Au$_{2}$AgNaF$_{8}$ [I422, No. 97] by PBEsol+D3(BJ) => bulk modulus 48 GPa